At the CHGNet 0.3.0 (machine-learned potential) level, La2Pd4Pt2Al (C2/m) (+2.4% uniaxial strain along [001]) shows a strain energy of 2.540 meV/atom and a longitudinal stress in uniaxial tension (+) or compression (−) of 1.809 GPa.
According to PET-OMat-S (machine-learned potential), intermetallic Co$_{2}$Pt$_{2}$NiAl (#12) (ε_[001] = -3%, uniaxial) has a strain energy of 8.485 meV/atom and a longitudinal stress in uniaxial tension (+) or compression (−) of -7.330 GPa.
According to PET-OMat-S (machine-learned potential), the lanthanum cerium iron germanide LaCe$_{2}$Fe$_{3}$Ge$_{9}$ (#42) (+0.5% (001) biaxial strain) has a strain energy of 0.563 meV/atom and a mean in-plane normal stress in the tension-positive convention of 0.929 GPa.
According to MACE-MPA-0 (machine-learned potential), Ta$_{2}$TiSiC$_{4}$ (#156) (+1% (10$\bar{1}$0) biaxial strain) has a strain energy of 1.982 meV/atom and a mean in-plane normal stress in the tension-positive convention of 2.451 GPa.
According to PET-OMat-S (machine-learned potential), La4Ti3O12 (R-3) (+1.6% biaxial strain in the (0001) plane, other dimensions held) has a strain energy of 7.626 meV/atom and a mean in-plane normal stress in the tension-positive convention of 5.829 GPa.
According to r²SCAN, Mg6Si2NF (Fm-3m) (+1.6% biaxial strain in the (111) plane) has a strain energy of 3.752 meV/atom and a mean in-plane normal stress in the tension-positive convention of 2.374 GPa.
At the r²SCAN level, BaAs2O6 (C2/c) (+1.5% uniaxial strain along [001]) shows a strain energy of 1.212 meV/atom and a longitudinal stress in uniaxial tension (+) or compression (−) of 1.988 GPa.
At the rigid-ion Morse (force field) level, BaTiO3 (Amm2) (+5.4% shear strain between [001] and [010]) (remark: doubtful) shows a strain energy of 5.720 meV/atom and a shear stress of 2.667 GPa.
At the rVV10 level, C$_{14}$H$_{10}$N$_{4}$O$_{4}$ (#2) (-2.4% [100] uniaxial strain, lateral dimensions fixed) shows a strain energy of 0.338 meV/atom and a longitudinal stress in uniaxial tension (+) or compression (−) of -0.478 GPa.
At the PBEsol level, Ga4Al3P3Sb4 (R3m) (+1.6% biaxial strain in the (0001) plane) shows a strain energy of 4.986 meV/atom and a mean in-plane normal stress in the tension-positive convention of 2.012 GPa.
At the MACE-MPA-0 (machine-learned potential) level, SrAuGe2 (Cmcm) (-1% biaxial strain in the (001) plane) shows a strain energy of 1.106 meV/atom and a mean in-plane normal stress in the tension-positive convention of -0.764 GPa.
According to PBEsol, MgAl$_{2}$O$_{4}$ spinel (#227) (-1.5% (110) biaxial strain) has a strain energy of 5.607 meV/atom and a mean in-plane normal stress in the tension-positive convention of -6.037 GPa.
According to PET-OMat-S (machine-learned potential), Al$_{7}$P$_{6}$Sb (#8) (ε_[010] = -0.75%, uniaxial) has a strain energy of 0.427 meV/atom and a longitudinal stress in uniaxial tension (+) or compression (−) of -0.808 GPa.
At the PET-OMAD-S (machine-learned potential) level, HfCuSiAs (#129) (applied [001]–[100] shear of +2.25%) shows a strain energy of 1.612 meV/atom and a shear stress of 1.514 GPa.
According to r²SCAN, ScAg$_{3}$As$_{2}$O$_{8}$ (#12) (+2.4% (100) biaxial strain) has a strain energy of 5.292 meV/atom and a mean in-plane normal stress in the tension-positive convention of 2.824 GPa.
According to PET-OMat-S (machine-learned potential), intermetallic MnRu$_{3}$ (#59) (-1.2% (001) biaxial strain) has a strain energy of 6.741 meV/atom and a mean in-plane normal stress in the tension-positive convention of -7.082 GPa.
According to PBEsol, Pb$_{4}$SnS$_{2}$Se$_{3}$ (#166) (+1% (0001) biaxial strain) has a strain energy of 1.247 meV/atom and a mean in-plane normal stress in the tension-positive convention of 0.760 GPa.
At the PBEsol level, tetragonal CaTiO$_{3}$ (#140) (ε_[100] = +1.6%, uniaxial) shows a strain energy of 1.959 meV/atom and a longitudinal stress in uniaxial tension (+) or compression (−) of 3.783 GPa.
At the PBEsol level, Ga$_{5}$Al$_{2}$P$_{4}$Sb$_{3}$ (#160) (-1.2% (10$\bar{1}$0) biaxial strain) shows a strain energy of 3.118 meV/atom and a mean in-plane normal stress in the tension-positive convention of -1.617 GPa.
At the r²SCAN level, Sn3Ge12Si (R3m) (+1.6% biaxial strain in the (0001) plane, other dimensions held) shows a strain energy of 6.083 meV/atom and a mean in-plane normal stress in the tension-positive convention of 2.349 GPa.
At the PET-OMat-S+D3(BJ) (machine-learned potential) level, the zirconium platinum silicide ZrPtSi (#62) (ε_[001] = +1%, uniaxial) shows a strain energy of 1.453 meV/atom and a longitudinal stress in uniaxial tension (+) or compression (−) of 2.886 GPa.
According to PBEsol, Ba2GaNbO6 (P4/mmm) (-2.4% uniaxial strain along [100]) has a strain energy of 6.492 meV/atom and a longitudinal stress in uniaxial tension (+) or compression (−) of -6.833 GPa.
According to r²SCAN, chalcopyrite ZnGeP$_{2}$ (#122) (ε_[110] = +2%, uniaxial) has a strain energy of 3.303 meV/atom and a longitudinal stress in uniaxial tension (+) or compression (−) of 2.669 GPa.
At the PET-OMAD-S (machine-learned potential) level, intermetallic PtLi$_{8}$ (#139) (-3.6% biaxial strain parallel to (001), zero out-of-plane strain) shows a strain energy of 7.069 meV/atom and a mean in-plane normal stress in the tension-positive convention of -1.995 GPa.